{"formula": "bare m-HfO2(001) surface", "case": "ordered monolayer of the alcohol C8H18O (R-OH → RO* + H*, R = octyl, H* on a surface anion), 3.79 molecules per square nanometre, with 1 in the computational cell", "xc": "rev-vdW-DF2", "number of gauche torsions along the tails, N_g [per cell]": 0, "average number of molecule–surface bonds [per molecule]": 2, "mean molecule–substrate oxygen–hafnium bond distance [Å]": 2.16}
{"formula": "clean Ru(0001) surface after uptake of 11.9 Br atoms/nm²", "case": "0.76 nm² supercell", "xc": "r²SCAN+rVV10", "remark": "a rebuilt layer, which a real surface needn't reach", "mean Bader charge on the unmodified surface, lifted Ru bonded to 5 added Br [e]": -0.06, "⟨q_Bader⟩ after modification, lifted surface Ru bonded to 5 added Br [e]": 0.90}
{"formula": "addition channel of the gas-phase MoO2Br2 + Si2H6 reaction leading to Mo(SiH3O)2Br2", "xc": "r²SCAN-D4//ωB97X-D3(BJ)", "remark": "not checked against measurements", "molar reaction enthalpy Δ_rH at T = 298 K [kJ mol⁻¹]": -126.0}
{"formula": "gaseous RuI2(CO)", "case": "name: carbonyldiiodoruthenium", "xc": "r²SCAN-D4//ωB97X-D3(BJ)", "remark": "not checked against measurements; probably a little low, as the bonds to iodine come out too short", "EA_v [eV]": 2.99, "vertical detachment energy (VDE) of the anion [eV]": 3.15}
{"formula": "first transition state in the aqueous cleavage of the Si-H bond of Si-H on the dimer of a nine-atom cage cut from Si(100) and capped with H (a cluster model of silicon) by OH⁻", "case": "3 further explicit waters, etchant at 1 mol/L, associative path; at this point: Si-O forms", "xc": "B3LYP-D4/C-PCM", "Si(central)–H(leaving) bond length [Å]": 1.484, "magnitude of the imaginary vibrational frequency [cm⁻¹]": 115, "length of the forming Si–O bond [Å]": 2.387, "∠(forming bond, bond to LG) [°]": 80}
{"formula": "monoclinic-phase (001) HfO2 on top of a-SiO2", "case": "Hf atom (bonded to 5 O at 2.05 to 2.23 Å and 1 Si at 2.75 Å; 2.0 Å from the defect's centre; 1.2 Å into the monoclinic HfO2 from the interface) at an O vacancy (charge -1; spin moment 1 μB; 0.5 Å into the monoclinic HfO2 from the interface) in a stack", "xc": "HSE06 ΔSCF", "remark": "atoms' shifts narrowly missed their lab check; one small model of the interface; the mean of any spin-split line; includes a move of the unpaired electrons, which photoemission may not show; the frozen core made Hf's shifts 21% too large in test molecules", "ΔBE of Hf 4f (reference: mean line inside monoclinic HfO2, defect absent) [eV]": -1.56}
{"formula": "[PdCl2(OH)(H2O)]- (solvent: water)", "case": "singlet with a square-planar ligand arrangement", "xc": "B3LYP-D4/C-PCM with 12 explicit outer waters", "av. Pd–Cl bond distance [Å]": 2.367, "mean Pd–O(hydroxido) bond length [Å]": 1.992, "⟨r(Pd–OH2)⟩ [Å]": 2.081, "total number of HBs donated to the outer solvating waters": 3, "number of H-bonds accepted by the solute from the outer waters": 8}
{"formula": "cubic cobalt monoaluminide", "sg": "Pm-3m, cubic", "case": "O diffusing interstitially, highest saddle point along the three-dimensional migration path, O adjacent to 2 Al and 4 Co", "xc": "r2SCAN", "remark": "run without spin, though r2SCAN would give the crystal moments; rough, from a coarse k-mesh", "relaxation volume [Å3]": 11.2}
{"formula": "Co_5 on low-temperature (α) cristobalite SiO2(101), 4.9 F·nm⁻²", "case": "lowest-energy flat-lying configuration", "xc": "r²SCAN+rVV10", "remark": "the flat form isn't level", "r_min(Co-Co) within the cluster [Å]": 2.22, "shortest bond length to surface F [Å]": 2.33, "Q_Bader of the cluster [e]": 0.15, "net spin magnetisation of the cluster by Hirshfeld partitioning [μB]": 10.9, "adhesion energy relative to the free cluster frozen in its supported geometry (positive = bound) [eV]": 0.73}
{"formula": "a-InZnO (In:Zn = 1:5)", "case": "O atom (bonded to 4 Zn at 1.87 to 1.98 Å), non-defective cell, melt-quench realization 1", "xc": "r²SCAN with semicore states", "remark": "such values missed their lab check; a learned potential made the glass; the sign means little, as η is near 1", "¹⁷O C_Q [MHz]": -1.38}
{"formula": "tetragonal calcium palladium silicide CaPd2Si2", "sg": "I4/mmm, tetragonal", "case": "at the r2SCAN equilibrium geometry", "xc": "LAK + Boltzmann transport with a constant relaxation time", "remark": "the same calculation in r2SCAN missed its lab check on Hall coefficients for a constant mean free path; a component's sign depends on the scattering that is assumed", "ordinary Hall coefficient for B ∥ a and ω_cτ ≪ 1 at 295 K (R_H < 0 for electrons) [×10⁻¹⁰ m³/C]": 1.14, "initial slope dρ_H/dB of the ordinary Hall resistivity at 295 K for B ∥ c (negative if electron-like) [×10⁻¹⁰ m³/C]": -0.361, "orientationally averaged weak-field ordinary Hall coefficient at 295 K [×10⁻¹⁰ m³/C]": 0.640}
{"formula": "Co_2 supported on bare W2N(001) with the tetragonal β-Mo2N structure", "case": "putative ground state, reactive adsorption included", "xc": "r²SCAN+rVV10", "remark": "this method missed its lab check; it reacts with the surface, and a lower structure may well be missing; the slab's magnetism may be an artefact; the surface is metastable, as it has a lower form; the reference is hcp Co, though this method puts fcc lower", "formation energy per metal atom (reference: bulk metal) [eV]": -0.07}
{"formula": "freestanding Hf0.5Zr0.5O2 membrane with (111) faces and 5 cation layers, derived from the polar oIII polymorph (Pca2_1)", "case": "polar axis c, Hf and Zr in alternate planes, in-plane lattice relaxed, with areas as cut, with 1 × (OH⁻ added on the positive face and H⁺ added on the negative face) per 45 Å² cell", "xc": "r²SCAN+rVV10", "remark": "not checked against measurements", "lower principal in-plane strain from the bulk's lattice (positive if tensile) [%]": -2.66, "higher principal in-plane strain from the bulk's lattice (positive if tensile) [%]": -0.29, "energy gained by relaxing the in-plane lattice [meV per cation]": 21.1}
{"formula": "bare TiN(100)", "case": "reaction [C5H7O2]* + MoCp2H2 → H* + [C5H7O2]MoH(C5H5)2* (MoCp2H2 = bis(cyclopentadienyl)dihydridomolybdenum) at a full inhibitor layer of acetylacetone (enol) (bound by Hacac → C5H7O2* + ½ H2; 3.4 per nm²), 1.78 nm² cell", "xc": "r²SCAN+rVV10", "remark": "not checked against measurements; a structure isn't fully relaxed; from a constrained structure, not a true saddle", "transition-state energy referenced to the reactants at infinite separation [eV]": 5.55, "E_TS − E_IS, with the adsorbed state as initial state (IS) [eV]": 6.11}
{"formula": "amorphous In-Ga-Zn oxide (In:Ga:Zn = 4:1:1)", "case": "O atom (bonded to 2 In and 2 Zn; to 2 In and 1 Zn without the defect; 3.65 Å from the defect) at an O vacancy holding one H (charge -1; as H on metal; the missing O was bonded to 4 In; nearest metals Ga at 1.7 Å, In at 1.7 Å, In at 1.8 Å, In at 3.2 Å and Zn at 3.6 Å)", "xc": "r2SCAN", "remark": "such values missed their lab check; a learned potential made the glass; it may ionize in a larger cell; metals trap two of the electrons, and in HSE06 such forms are almost never as stable as charge +1", "¹⁷O C_Q [MHz]": 4.24, "asymmetry parameter of the nuclear quadrupole interaction": 0.41}
{"formula": "InGaZnO4 (amorphous, low density, 5.24 g/cm³)", "case": "Zn atom (bonded to 4 O; 3.59 Å from the defect) at interstitial H (charge -1; as a hydroxyl; nearest metals Ga at 2.5 Å, In at 2.6 Å, In at 2.8 Å, In at 2.8 Å and In at 3.1 Å)", "xc": "LAK on r²SCAN geometries", "remark": "such values missed their lab check; a learned potential made the glass; metals trap two of the electrons, and in HSE06 such forms are almost never as stable as charge +1", "C_Q(⁶⁷Zn) [MHz]": -22.8}
{"formula": "amorphous In2O3", "case": "O atom (bonded to 4 In; 3.77 Å from the defect) at an O vacancy holding two H (charge +2; as one H on metal and a hydroxyl; the missing O was bonded to 4 In; nearest metals In at 1.9 Å, In at 2.2 Å, In at 2.3 Å, In at 2.5 Å and In at 3.7 Å)", "xc": "LAK on r²SCAN geometries", "remark": "such values missed their lab check; a learned potential made the glass", "¹⁷O C_Q [MHz]": -2.72}
{"formula": "HfO2 (polar orthorhombic, No. 29) doped with La and Ta on 6.25% and 6.25% of the cation sites respectively", "case": "ε_biax = +2%, (001) film, one Hf28La2Ta2O64 SQS, monodomain, axes: 1 long, 3 along P (P = 0 in fluorite)", "xc": "r²SCAN+rVV10", "remark": "not checked against measurements", "elastic stiffness coefficient c44 (Voigt notation) [GPa]": 86, "elastic stiffness coefficient c55 (Voigt notation) [GPa]": 65, "elastic stiffness coefficient c66 (Voigt notation) [GPa]": 102}
{"formula": "gas-phase dissociation RhCp(thf)⁻ (in loosely held pieces) → RhCp⁻ + THF", "case": "thf: tetrahydrofuran", "xc": "ωB97M-V//ωB97X-D3(BJ)", "remark": "not checked against measurements; a ground state's spin is unsure", "energy of dissociation at 0 K [eV]": 0.27}
{"formula": "distorted, bare (100) slab of cubic TaN", "case": "Cl atom (bonded to Ta of the surface) of reacted ClF3 (split into Cl (on Ta) and 3 × F (on Ta)), surface coverage 0.65 nm⁻²", "xc": "r²SCAN on r²SCAN+rVV10 geometries", "remark": "the thin slab distorts; the surface is metastable, as it has a lower form; other products may be lower", "ground-state q_Bader(Cl) [e]": -0.64, "atoms-in-molecules (AIM) charge on Cl with the core vacancy present and its charge counted [e]": 0.00, "increase in the adsorbate's Bader electron population with the core hole (an overestimate of the charge transfer)": 0.39}
{"formula": "α-AlF3(01-12) at its sixfold-coordinated site", "case": "ligand transfer F* + AlCl(CH3)2 → Cl* + AlF(CH3)2, which hands Cl to a top Al atom (originally bonded to 6 F), 1.92 nm² supercell", "xc": "r²SCAN+rVV10", "length of the newly formed Cl-Al bond in the product [Å]": 2.14}
{"formula": "the gas-phase dissociative electron attachment e⁻ + VI3 → VI2⁻ + I", "xc": "r²SCAN-D4//ωB97X-D3(BJ)", "remark": "not checked against measurements", "reaction threshold energy from thermochemistry at 0 K [eV]": 0.35}
{"formula": "clean C54-TiSi2(001) slab", "case": "Ga atom (bonded to 3 C, and to Si and Ti of the surface) of intact adsorbed GaMe3, surface coverage 0.64 nm⁻²", "xc": "RPBE ΔSCF on r²SCAN+rVV10 geometries", "remark": "its lab check passed, but had no case like this; the thin slab distorts; the surface is metastable, as it has a lower form; its calibration, in a metal, may not carry over; at best metastable, as a reacted form is lower", "Ga 2p3/2 binding energy (referenced to the Fermi level, calibrated to one measured line) [eV]": 1116.25}
{"formula": "aqueous cleavage of the Si-Si bond of SiH2(OH)-SiH2BH3⁻ (a cluster model of boron-doped silicon) by HF2⁻", "case": "3 additional explicit water molecules, 1 M etchant, associative mechanism", "xc": "ωB97M-V/SMD//B3LYP-D4", "remark": "this method missed its lab check; no saddle was found, so a constrained structure stands in for it; continuum solvation is poor at so high a charge", "relative Gibbs energy of TS1 (Si-F formation, 25 °C, separated reactants taken as zero) [kJ mol⁻¹]": 54.2}